Simulation summary

* TlCa2ScBr8 (space group P2/m): r²SCAN+rVV10 cell volume per atom 33 A^3/atom
* Y3Zn (space group Immm): r²SCAN CIE 1976 lightness 76, CIELAB a* 1, CIELAB b* (+ yellow, − blue) -3, C* (CIELAB color) 3
* NaBa5Pd2 (space group Immm): r²SCAN dNN(Ba–Pd) 3.23 Å, dNN(Na–Ba) 4.17 Å
* Ba2YCu2F11 (space group P32): r²SCAN+U dNN(Cu–F) 1.86 Å, dNN(Y–F) 2.14 Å, dNN(Ba–F) 2.60 Å
* LaIrPdSn2 (space group P4/nmm): HSE06 calculated bandgap 0.0 eV
* Co3Se2S2 (space group C2/m): r²SCAN mean Co Bader volume 9.9 Å^3, mean Se Bader volume 21.4 Å^3, mean S Bader volume 19.4 Å^3
* NaIn2NpCl6 (space group C2/m): r²SCAN+rVV10 shifted to the HSE06 gap refractive index n for 589 nm light polarised nearly normal to the b–c plane 1.93, index of refraction at 589 nm for light polarized 8° from the c-axis 1.93, real part of the refractive index for E ∥ b at 589 nm 1.94
* AgCdAlTe3 (space group Cm): r²SCAN+rVV10 modulus of rigidity 14.9 GPa, elastic modulus 40.4 GPa, Poisson's ratio (μ) 0.36, calculated density 5.50 g cm⁻³, bulk modulus (K) 46.6 GPa, universal anisotropy index (5G_V/GR + KV/KR − 6) 0.93